Computed values

Within r²SCAN+rVV10, the reaction Al-O + HCl → Al-Cl + H-O of one molecule with one Al-O bond in amorphous Al3O3N network (single site selected for low ETS, d(Al–O) = 1.81 Å, attacked Al bonded to 4 O + 1 N, leaving O to 3 Al, ∠Al–O–Al = 102° and 130° from this bond) (remark: this method missed its lab check on reaction energies; a learned potential made the glass; other bonds change too; the search is unsure in glasses with a metal; the molecule falls apart with no barrier; the attacked bond doesn't fully break) is found to have a Gibbs free energy of reaction at 25 °C with each gas at 1 bar of 1.69 eV, a Gibbs free energy of reaction at 400 °C with each gas at 1 bar of 2.30 eV and a Gibbs free energy of reaction at 900 °C with each gas at 1 bar of 3.08 eV.
The reaction Nb-O + CH3OH → Nb-OCH3 + H-O of one molecule with one Nb-O bond in amorphous Nb2O5 network (one bond selected for low ETS, r = 2.05 Å, CN(attacked Nb) = 6 O, CN(leaving O) = 2 Nb, θ(Nb–O–Nb) = 135°) was studied in r²SCAN+rVV10 (remark: this method missed its lab check on reaction energies; a learned potential made the glass; the search is unsure in glasses with a metal; the attacked bond doesn't fully break), where its Gibbs free energy of reaction at 25 °C with each gas at 1 bar equals 0.41 eV, its Gibbs free energy of reaction at 400 °C with each gas at 1 bar equals 1.11 eV and its Gibbs free energy of reaction at 900 °C with each gas at 1 bar equals 1.98 eV.
Within r²SCAN+rVV10, the reaction P=O + HCl → P(Cl)-OH of one molecule with one P=O bond in borophosphosilicate glass (Si28B6P4O75, B:P:Si = 3:2:14) (site picked for a low transition state and a low product: 1.45 Å double bond, attacked P coordinated by 4 O, double-bond O coordinated by 1 P) (remark: this method missed its lab check on reaction energies; the glass is a bond-switching model) is found to have a Gibbs free energy of reaction at 25 °C with each gas at 1 bar of 0.84 eV, a Gibbs free energy of reaction at 400 °C with each gas at 1 bar of 1.42 eV and a Gibbs free energy of reaction at 900 °C with each gas at 1 bar of 2.16 eV.
The reaction Ga-O + H2 → Ga-H + H-O of one molecule with one Ga-O bond in amorphous Ga2O3 network (one representative bond, d(Ga–O) = 1.87 Å, forming ∠Ga–O–Ga = 111° and 121°, attacked Ga bound to 4 O, leaving O to 3 Ga) was studied in r²SCAN+rVV10 (remark: this method missed its lab check on reaction energies; a learned potential made the glass; other bonds change too; the search is unsure in glasses with a metal; reducing the cations instead may be far more favourable), where its Gibbs free energy of reaction at 25 °C with each gas at 1 bar equals 1.71 eV, its Gibbs free energy of reaction at 400 °C with each gas at 1 bar equals 2.20 eV and its Gibbs free energy of reaction at 900 °C with each gas at 1 bar equals 2.84 eV.
Within r²SCAN+rVV10, the reaction Si-O + CH3OH → Si-OCH3 + H-O of one molecule with one Si-O bond in PSG with a cation fraction P/(P + Si) of 1/9 (model Si32P4O74) (representative scissile bond of 1.61 Å, attacked Si center 4-fold coordinated by O, departing O 2-fold by Si with a bond angle of 132°) (remark: this method missed its lab check on reaction energies; the glass is a bond-switching model) is found to have a Gibbs free energy of reaction at 25 °C with each gas at 1 bar of 1.24 eV, a Gibbs free energy of reaction at 400 °C with each gas at 1 bar of 1.93 eV and a Gibbs free energy of reaction at 900 °C with each gas at 1 bar of 2.78 eV.
The reaction Si-O + HCl → Si-Cl + H-O of one molecule with one Si-O bond in densified glassy SiO2 (representative scissile bond of 1.63 Å, attacked Si center 4-fold coordinated by O, departing O 2-fold by Si with a bond angle of 124°) was studied in r²SCAN+rVV10 (remark: this method missed its lab check on reaction energies; the glass is a bond-switching model; the attacked bond doesn't fully break), where its Gibbs free energy of reaction at 25 °C with each gas at 1 bar equals 2.42 eV, its Gibbs free energy of reaction at 400 °C with each gas at 1 bar equals 3.04 eV and its Gibbs free energy of reaction at 900 °C with each gas at 1 bar equals 3.83 eV.
Within r²SCAN+rVV10, the reaction Si-O + HCl → Si-Cl + H-O of one molecule with one Si-O bond in SiOCN (amorphous, 11 at% H, model formula Si40O40N18C10H14) (representative scissile bond of 1.6 Å, attacked Si center 4-fold coordinated by O, departing O 2-fold by Si with a bond angle of 142°) (remark: this method missed its lab check on reaction energies; the glass is a bond-switching model; the attacked bond doesn't fully break) is found to have a Gibbs free energy of reaction at 25 °C with each gas at 1 bar of 2.09 eV, a Gibbs free energy of reaction at 400 °C with each gas at 1 bar of 2.68 eV and a Gibbs free energy of reaction at 900 °C with each gas at 1 bar of 3.45 eV.
The reaction Ge-Se + H2O → Ge-OH + H-Se of one molecule with one Ge-Se bond in amorphous GeSe2 (at one 2.4 Å bond picked for a low product, with the attacked Ge bonded to 4 Se, and the leaving Se to 1 Se and 1 Ge at an angle of 108° to the bond) was studied in r²SCAN+rVV10 (remark: this method missed its lab check on reaction energies; a learned potential made the glass), where its Gibbs free energy of reaction at 25 °C with each gas at 1 bar equals 0.13 eV, its Gibbs free energy of reaction at 400 °C with each gas at 1 bar equals 0.69 eV and its Gibbs free energy of reaction at 900 °C with each gas at 1 bar equals 1.37 eV.
Within r²SCAN+rVV10, the reaction Si-CH3 + CH3OH → Si-OCH3 + CH4 of one molecule with one Si-CH3 bond in Si22C22O33H66 model of organosilicate glass (SiCOH) with a methyl-to-silicon ratio of 1 (one bond selected for low E_product, r = 1.85 Å, θ(Si–C–X) = 111°/111°/112°, nearest neighbors of attacked Si: 3 O and 1 C, of leaving C: 3 H and 1 Si) (remark: this method missed its lab check on reaction energies; the glass is a bond-switching model) is found to have a reaction free energy (25 °C, 1 bar of each gas, by-product in the gas phase) of -1.29 eV, a reaction free energy (400 °C, 1 bar of each gas, by-product in the gas phase) of -1.16 eV and a reaction free energy (900 °C, 1 bar of each gas, by-product in the gas phase) of -0.98 eV.
Within r²SCAN+rVV10, the reaction Sn-O + H2O → Sn-OH + H-O of one molecule with one Sn-O bond in amorphous SnO2 (at one 2.05 Å bond picked for a low transition state, with the attacked Sn bonded to 5 O, and the leaving O to 3 Sn at angles of 106° and 126° to the bond) (remark: this method missed its lab check on reaction energies; a learned potential made the glass; other bonds change too; the search is unsure in glasses with a metal; the attacked bond doesn't fully break) is found to have a Gibbs free energy of reaction at 25 °C with each gas at 1 bar of -0.35 eV, a Gibbs free energy of reaction at 400 °C with each gas at 1 bar of 0.29 eV and a Gibbs free energy of reaction at 900 °C with each gas at 1 bar of 1.12 eV.
Within r²SCAN+rVV10, the reaction Zn-O + H2 → Zn-H + H-O of one molecule with one Zn-O bond in amorphous ZnSnO3 network (one site chosen for a low-lying TS, bond length 2 Å, attacked Zn neighbors: 4 O, leaving O neighbors: 1 Zn + 2 Sn, angles to the bond: 102°, 117°) (remark: this method missed its lab check on reaction energies; a learned potential made the glass; other bonds change too; the search is unsure in glasses with a metal; reducing the cations instead may be far more favourable) is found to have a Gibbs free energy of reaction at 25 °C with each gas at 1 bar of 1.06 eV, a Gibbs free energy of reaction at 400 °C with each gas at 1 bar of 1.54 eV and a Gibbs free energy of reaction at 900 °C with each gas at 1 bar of 2.19 eV.
Within r²SCAN+rVV10, the reaction Si-O + NH3 → Si-NH2 + H-O of one molecule with one Si-O bond in amorphous SiOₓ with x = 1.5 (modelled as Si44O66) (at one 1.63 Å bond picked as typical, with the attacked Si bonded to 4 O, and the leaving O to 2 Si at an angle of 156° to the bond) (remark: this method missed its lab check on reaction energies; the glass is a bond-switching model) is found to have a Gibbs free energy of reaction at 25 °C with each gas at 1 bar of 1.51 eV, a Gibbs free energy of reaction at 400 °C with each gas at 1 bar of 2.13 eV and a Gibbs free energy of reaction at 900 °C with each gas at 1 bar of 2.91 eV.